{"formula": "Ru2NiAgAl6", "sg": "C2", "case": "Hg substituting for Al (site 4 of 6), 1 in 18", "xc": "r2SCAN+SOC", "mean density of states in a window of roughly ±0.4 eV centred on EF [states/eV per atom]": 0.229}
{"formula": "tetragonal CoCu2RuTi4", "sg": "P4mm", "xc": "DFT-PBEsol", "mean density of states in a window of roughly ±0.4 eV centred on EF [states/eV per atom]": 0.888, "DOS spin polarization near EF [%]": -7.09, "maximum site-projected spin moment [μ_B]": 0.992}
{"formula": "rhombohedral Al9CaSr4", "sg": "R-3m", "case": "gallium on the aluminum site (site 1 of 3), 3.7% Ga", "xc": "optB88-vdW", "mean density of states in a window of roughly ±0.4 eV centred on EF [states/eV per atom]": 0.449}
{"formula": "InGa4As2Sb3", "sg": "R3m", "case": "Ge substituting for Sb (site 3 of 3), 1 in 9", "xc": "SOGGA11", "mean density of states in a window of roughly ±0.4 eV centred on EF [states/eV per atom]": 0.145}
{"formula": "Y2Ir3Ga", "sg": "R-3m", "case": "Al substituting for Ga, 1 in 4", "xc": "DFT (LDA)", "mean density of states in a window of roughly ±0.4 eV centred on EF [states/eV per atom]": 0.617}
{"formula": "PtCo2Rh3Al6", "sg": "Cmmm", "xc": "DFT (LDA)", "mean density of states in a window of roughly ±0.4 eV centred on EF [states/eV per atom]": 0.483, "maximum site-projected spin moment [μ_B]": 0.000}
{"formula": "RuCuAl4", "sg": "P4/mmm", "case": "neutral Cu vacancy, 24-atom cell", "xc": "DFT-PBEsol", "mean density of states in a window of roughly ±0.4 eV centred on EF [states/eV per atom]": 0.482}
{"formula": "hexagonal GePdTi", "sg": "P-6m2", "xc": "optPBE-vdW", "mean density of states in a window of roughly ±0.4 eV centred on EF [states/eV per atom]": 0.646}